First-principles data

We ran HSE06 (partly with r²SCAN force constants) + T-matrix and Boltzmann transport on a Fe dopant on an Al site in alpha-Al₂O₃ (R3̄c) (neutral charge state, spin moment 5 μ_B, defect density 1×10²⁰ cm⁻³, orientationally averaged) (remark: the same calculation in r2SCAN missed its lab check; leaves out scattering by the defect's spin or reorientation) and found that its relative decrease in lattice thermal conductivity κ_L at room temperature is 11 % and its Δ(1/κ) at room temperature is 3.3 m K/kW. When a Sb dopant on a Ga site in alpha-Ga₂O₃ (R3̄c) (charge state +2, free-carrier scattering neglected, defect concentration 1 × 10²⁰ cm⁻³, directionally averaged) is calculated with PBEsol (partly with r²SCAN force constants) + T-matrix and Boltzmann transport (remark: the same calculation in r2SCAN missed its lab check on dopants that give free carriers; the defect's scattering is probably a little low), the relative decrease in lattice thermal conductivity κ_L at room temperature is 6.4 % and the Δ(1/κ) at room temperature is 4.5 m K/kW. When a Ca dopant on a Mg site in MgO (electrically neutral, 1x10^20 defects/cc) is calculated with HSE06 (partly with r²SCAN force constants) + T-matrix and Boltzmann transport (remark: the same calculation in r2SCAN missed its lab check), the relative decrease in lattice thermal conductivity κ_L at room temperature is 11 % and the Δ(1/κ) at room temperature is 2.4 m K/kW. When Al in an interstitial position in cubic C (Fd3̄m) (charge state +2, 1 unpaired electron, free-carrier scattering neglected, defect concentration 1 × 10²⁰ cm⁻³) is calculated with PBEsol (partly with r²SCAN force constants) + T-matrix and Boltzmann transport (remark: the same calculation in r2SCAN missed its lab check on dopants that give free carriers; leaves out scattering by the defect's spin or reorientation; from a small supercell, whose images affect the defect strongly), the relative decrease in lattice thermal conductivity κ_L at room temperature is 76 % and the Δ(1/κ) at room temperature is 1.4 m K/kW. We ran HSE06 (partly with r²SCAN force constants) + T-matrix and Boltzmann transport on a Se dopant on a P site in InP (N_defect = 1e20 cm^-3, charge state +1, free-carrier scattering omitted) (remark: the same calculation in r2SCAN missed its lab check on dopants that give free carriers; the defect's scattering is probably a little low) and found that its relative decrease in lattice thermal conductivity κ_L at room temperature is 47 % and its Δ(1/κ) at room temperature is 12 m K/kW. When W on Ge's site in diamond-cubic Ge (Fd-3m) (neutral, 2 unpaired electrons, 1e20 defects/cm³) is calculated with PBEsol (partly with r²SCAN force constants) + T-matrix and Boltzmann transport (remark: the same calculation in r2SCAN missed its lab check; leaves out scattering by the defect's spin or reorientation; from a small supercell, whose images affect the defect strongly; the host's gap nearly or wholly closes in this functional), the relative decrease in lattice thermal conductivity κ_L at room temperature is 42 % and the Δ(1/κ) at room temperature is 15 m K/kW. When V_O in monoclinic HfO₂ (P2₁/c) (threefold-coordinated O site, +2 charge state, free-carrier scattering neglected, defect concentration 1×10²⁰ cm⁻³, directionally averaged) is calculated with PBEsol (partly with r²SCAN force constants) + T-matrix and Boltzmann transport (remark: the same calculation in r2SCAN missed its lab check on dopants that give free carriers; the defect's scattering is probably a little low; the host's anharmonic force constants fit less well than usual; a lower structure may have been missed; this charge state may not be the stable one), the relative decrease in lattice thermal conductivity κ_L at room temperature is 18 % and the Δ(1/κ) at room temperature is 16 m K/kW. We ran r²SCAN + T-matrix and Boltzmann transport on Sb on Zn's site in wurtzite ZnO (P63mc) (charge +1, no free-carrier scattering, 1e20 defects/cm³, averaged over directions) (remark: this method missed its lab check on dopants that give free carriers; the defect's scattering is probably a little low) and found that its relative decrease in lattice thermal conductivity κ_L at room temperature is 54 % and its Δ(1/κ) at room temperature is 24 m K/kW. We ran PBEsol (partly with r²SCAN force constants) + T-matrix and Boltzmann transport on Cr in an interstitial position in cubic BAs (electrically neutral, 1x10^20 defects/cc) (remark: the same calculation in r2SCAN missed its lab check; from a small supercell, whose images affect the defect strongly) and found that its relative decrease in lattice thermal conductivity κ_L at room temperature is 91 % and its Δ(1/κ) at room temperature is 7.7 m K/kW. When an As dopant on a Sn site in tetragonal rutile SnO₂ (charge state +1, free-carrier scattering neglected, defect concentration 1 × 10²⁰ cm⁻³, directionally averaged) is calculated with HSE06 (partly with r²SCAN force constants) + T-matrix and Boltzmann transport (remark: the same calculation in r2SCAN missed its lab check on dopants that give free carriers; the defect's scattering is probably a little low), the relative decrease in lattice thermal conductivity κ_L at room temperature is 14 % and the Δ(1/κ) at room temperature is 3.5 m K/kW. We ran r²SCAN + T-matrix and Boltzmann transport on a Sb dopant on an Al site in AlN (charge state 0, defect concentration 1×10²⁰ cm⁻³, orientational average) (remark: this method missed its lab check) and found that its relative decrease in lattice thermal conductivity κ_L at room temperature is 70 % and its Δ(1/κ) at room temperature is 6.9 m K/kW. We ran r²SCAN + T-matrix and Boltzmann transport on a Cr dopant on a Ga site in rhombohedral ZnInGaO₄ (R3m) (modeled as ordered, 1 x 10^20 defects per cm^3 of charge +1 and 2 unpaired spins, ignoring phonon scattering by free carriers, mean over all directions) (remark: this method missed its lab check on dopants that give free carriers; the defect's scattering is probably a little low; leaves out scattering by the defect's spin or reorientation; the real, disordered material conducts heat much less well; probably a little high, from the phonon mesh) and found that its relative decrease in lattice thermal conductivity κ_L at room temperature is 3.6 % and its Δ(1/κ) at room temperature is 1.5 m K/kW. We ran r²SCAN + T-matrix and Boltzmann transport on N in an interstitial position in 4H-SiC (P6₃mc) (4H polytype, neutral, 1 unpaired electron, 1e20 defects/cm³, averaged over directions) (remark: this method missed its lab check; leaves out scattering by the defect's spin or reorientation) and found that its relative decrease in lattice thermal conductivity κ_L at room temperature is 45 % and its Δ(1/κ) at room temperature is 1.9 m K/kW. When Al on B's site in zinc-blende BP (F-43m) (neutral, 1e20 defects/cm³) is calculated with PBEsol (partly with r²SCAN force constants) + T-matrix and Boltzmann transport (remark: the same calculation in r2SCAN missed its lab check), the relative decrease in lattice thermal conductivity κ_L at room temperature is 55 % and the Δ(1/κ) at room temperature is 2.5 m K/kW. When a B dopant on an In site in InAs (electrically neutral, 1x10^20 defects/cc) is calculated with HSE06 (partly with r²SCAN force constants) + T-matrix and Boltzmann transport (remark: the same calculation in r2SCAN missed its lab check), the relative decrease in lattice thermal conductivity κ_L at room temperature is 38 % and the Δ(1/κ) at room temperature is 22 m K/kW. When a Pt dopant on a Ga site in GaAs (N_defect = 1e20 cm^-3, charge state -1, free-carrier scattering omitted) is calculated with r²SCAN + T-matrix and Boltzmann transport (remark: this method missed its lab check on dopants that give free carriers; the defect's scattering is probably a little low; rough, as its electronic state depends on the k-points; sensitive to a small gap between the defect's levels), the relative decrease in lattice thermal conductivity κ_L at room temperature is 57 % and the Δ(1/κ) at room temperature is 31 m K/kW.